[HISS] ordered NiSn₁.₂₅Ge₀.₇₅ in P4̄3m, +2.4% uniaxial strain along [001] (remark: doubtful): density of states within about 0.4 eV of the Fermi level = 0.251 states/eV per atom
[PBEsol] Ti3InN2 in P63/mmc: density of states within about 0.4 eV of the Fermi level = 0.512 states/eV per atom, shear modulus (Hill average) = 120.3 GPa, Young's modulus (Hill average) = 295.2 GPa, elastic constant C11 = 348.2 GPa, elastic constant C12 = 81.77 GPa, elastic constant C13 = 113.2 GPa
[r2SCAN+SOC] Ta₃AlC₂ MAX phase, +1.5% uniaxial strain along [1-100]: density of states within about 0.4 eV of the Fermi level = 0.188 states/eV per atom, energy relative to the unstrained cell = 3.666 meV/atom, uniaxial stress, positive in tension = 5.824 GPa
[HSE06] NbTiAl₁₀ in P312: density of states within about 0.4 eV of the Fermi level = 0.476 states/eV per atom
[LAK] Sc₄PS₃ in Pm3̄m: density of states within about 0.4 eV of the Fermi level = 0.434 states/eV per atom
[r2SCAN-L] niobium disilicide in P2₁/m: density of states within about 0.4 eV of the Fermi level = 0.390 states/eV per atom
[r2SCAN+SOC] Ca₈SnGeP₂ in I4/mmm, at 2 GPa: density of states within about 0.4 eV of the Fermi level = 0.351 states/eV per atom
[HSE06] Ga₃N₂As in P3m1, -2% biaxial strain in the (10-10) plane: density of states within about 0.4 eV of the Fermi level = 0.049 states/eV per atom, energy relative to the unstrained cell = 10.06 meV/atom, mean in-plane stress, positive in tension = -5.590 GPa
[PBEsol] V₃Zn₆Al₂Ga in C2/m, at 4 GPa: density of states within about 0.4 eV of the Fermi level = 0.388 states/eV per atom
[LDA] Fe₈Co₂AlSn in I4/mmm: density of states within about 0.4 eV of the Fermi level = 1.126 states/eV per atom, spin polarisation near the Fermi level = -20.99 %, largest spin moment on one atom = 2.575 μB
[MVS] TaV₂Pd₉ in P3̄m1: density of states within about 0.4 eV of the Fermi level = 0.776 states/eV per atom, spin polarisation near the Fermi level = 81.00 %, largest spin moment on one atom = 1.949 μB
[BEEF-vdW] TaWSe₃Te in Pm: density of states within about 0.4 eV of the Fermi level = 0.481 states/eV per atom
[optB88-vdW] AgGeSeS2 in C2/m: density of states within about 0.4 eV of the Fermi level = 0.430 states/eV per atom
[PBEsol] Sc₂NS in R3̄m: density of states within about 0.4 eV of the Fermi level = 0.316 states/eV per atom, highest zone-centre vibration of the computed cell = 451.9 cm⁻¹
[vdW-DF-cx] HfZrPtTeS5 in Cm: density of states within about 0.4 eV of the Fermi level = 0.349 states/eV per atom
[HSE06] Ti₂InN in C2/m: density of states within about 0.4 eV of the Fermi level = 0.370 states/eV per atom
[PBEsol] Mo₈Al₃B in P422: density of states within about 0.4 eV of the Fermi level = 0.702 states/eV per atom, shear modulus (Hill average) = 110.7 GPa, Young's modulus (Hill average) = 285.1 GPa, elastic constant C11 = 341.3 GPa, elastic constant C12 = 185.2 GPa, elastic constant C13 = 151.8 GPa
[PBEsol] PtAu3Al8 in Pm-3m (remark: doubtful): density of states within about 0.4 eV of the Fermi level = 0.389 states/eV per atom, energy of mixing from AuAl2 and PtAl2 in the Fm-3m structure = 1.590 meV/atom
[HSE06] Ti₂Ge in I4/mcm: density of states within about 0.4 eV of the Fermi level = 0.387 states/eV per atom, highest zone-centre vibration of the computed cell = 351.3 cm⁻¹
[PBEsol] Pb₄Cu₂SeTe₅ in P3m1: density of states within about 0.4 eV of the Fermi level = 0.428 states/eV per atom
[r2SCAN] TaNbAsSb in Imm2: density of states within about 0.4 eV of the Fermi level = 0.303 states/eV per atom, highest zone-centre vibration of the computed cell = 259.5 cm⁻¹
[PBEsol] Mg₂CoPtSb₂ in P4̄m2: density of states within about 0.4 eV of the Fermi level = 0.629 states/eV per atom, highest zone-centre vibration of the computed cell = 294.9 cm⁻¹
[rVV10] HfSeTe in P3m1: density of states within about 0.4 eV of the Fermi level = 0.232 states/eV per atom, highest zone-centre vibration of the computed cell = 192.3 cm⁻¹
[BEEF-vdW] Hf₁₀PbSi in C2/m: density of states within about 0.4 eV of the Fermi level = 0.967 states/eV per atom
[PBEsol] In₂Ga₃P₃Te₃ in Pmm2: density of states within about 0.4 eV of the Fermi level = 0.112 states/eV per atom, highest zone-centre vibration of the computed cell = 359.8 cm⁻¹
[vdW-DF-C09] PtRuNi2Si2 in P4mm: density of states within about 0.4 eV of the Fermi level = 0.734 states/eV per atom
[optB88-vdW] WAl in Fd3̄m: density of states within about 0.4 eV of the Fermi level = 0.346 states/eV per atom
[r2SCAN] MgY₃O in Pm3̄m: density of states within about 0.4 eV of the Fermi level = 0.592 states/eV per atom, shear modulus (Hill average) = 52.28 GPa, Young's modulus (Hill average) = 126.7 GPa, highest zone-centre vibration of the computed cell = 354.0 cm⁻¹, Poisson's ratio (Hill average) = 0.212, longitudinal speed of sound in a polycrystal = 5.633 km/s
[r2SCAN] theta-tantalum nitride in P6̄m2: density of states within about 0.4 eV of the Fermi level = 0.040 states/eV per atom, shear modulus (Hill average) = 256.4 GPa, Young's modulus (Hill average) = 621.9 GPa, elastic constant C11 = 677.8 GPa, elastic constant C12 = 214.0 GPa, elastic constant C13 = 152.2 GPa; vs experiment: TaN (hexagonal): Young's modulus = 590 GPa
[HSE06] La₃SbBiAs in C2/c: density of states within about 0.4 eV of the Fermi level = 0.098 states/eV per atom
[HSE06] Y₄Zr₂C₅N in Cm: density of states within about 0.4 eV of the Fermi level = 0.413 states/eV per atom, energy of mixing from Y2ZrN3 and Y2ZrC3 in the P-3m1 structure = -1.535 meV/atom
[LDA] YSc₃Al₄Ge₄ in Cm: density of states within about 0.4 eV of the Fermi level = 0.349 states/eV per atom